With PBEsol, we obtain for P replacing O (PO) (3-fold site) in InGaO$_3$ (space group #194) (1/18 substitution) (remark: doubtful: it includes the strain energy of another functional's geometry) a substitution energy of 5.97 eV.
As measured, BAs (cubic, F-43m) has a band gap of 2.1 eV (single crystal, (110) face, approximate, interior of cleaved surface, p-type, possible tip-induced band bending, scanning tunnelling spectroscopy). Calculations on a (110)-oriented surface of zinc-blende BAs (11.8 Å thick) with HSE03 yield a calculated band gap of 0.73 eV.
Calculations on Sn$_3$Se$_5$S (space group #146) with PET-OMAD-S+D3(BJ) (machine-learned potential) yield an elastic constant C44 of 16.00 GPa and a Poisson's ratio (Hill average) of 0.305.
Calculations on the (11-20) surface of MgHgZnTe3 (space group P3m1) (6.7 Å film) with PBE+D3 (remark: doubtful: it includes the strain energy of another functional's geometry) yield a surface energy of 0.37 J/m².
With PBEsol, we obtain for a (001)-oriented surface of CrGeTe$_2$ (space group #58) (4.0 Å thick) a surface energy of 0.33 J/m².
With MACE-MPA-0 (machine-learned potential), we obtain for a (11$\bar{2}$0)-oriented surface of HfNbCrN$_3$ (space group #156) (4.8 Å thick) a surface energy of 2.24 J/m².
Calculations on TaNbTiVO$_8$ (space group #8) with LDA yield a net magnetic moment of 0.20 μB per atom.
Calculations on a (100)-oriented surface of Si$_2$CN$_4$ (space group #41) (5.5 Å thick) with HSE06@PBE yield a calculated band gap of 4.94 eV.
With PBEsol, we obtain for a neutral Co vacancy (VCo) (site 1 of 2) in FeCo$_2$Ni (space group #119) (32-atom cell, μ$_i$ = μ$_i$(pure element)) a formation energy of 2.06 eV.
Calculations on neutral antisite Hg on the S sublattice (HgS) (site 2 of 5) in ordered Hg$_{0.4}$Zn$_{0.6}$S (space group #1) (30 atoms per supercell) with PBEsol yield a mean outward shift of the defect site's first shell of neighbours of 0.263 Å and a largest shift of a host atom of 0.284 Å.
Calculations on Sb replacing Ta (SbTa) in Ta$_4$Nb$_2$N$_3$ (space group #12) (25% Sb substitution) with rev-vdW-DF2 yield a density of states within about 0.4 eV of the Fermi level of 0.351 states/eV per atom.
With MACE-MPA-0 (machine-learned potential), we obtain for NbWGe$_2$Si$_2$ (space group #38) a formation energy of -0.26 eV per atom.
Calculations on a (001)-oriented surface of SrPtIn$_2$ (space group #63) (3.9 Å thick) with PBEsol yield a mean distance to the nearest neighbour of 2.824 Å, a distance between the film's outermost nuclei of 3.058 Å and a shortest distance between two atoms of 2.772 Å.
Calculations on a (100)-oriented surface of ordered Si$_{1.5}$Ge$_{0.5}$C (space group #119) (6.5 Å thick) with PBE (remark: doubtful: it includes the strain energy of another functional's geometry) yield a surface energy of 1.19 J/m².
Calculations on ordered ZnSe$_{0.25}$S$_{0.75}$ (space group #215) with MACE-MPA-0 (machine-learned potential) yield a bulk modulus of 67 GPa.
Calculations on neutral antisite Y on the Lu sublattice (YLu) in YLuB$_4$C$_4$ (space group #83) (40 atoms per supercell) with r²SCAN yield a density of states within about 0.4 eV of the Fermi level of 0.160 states/eV per atom.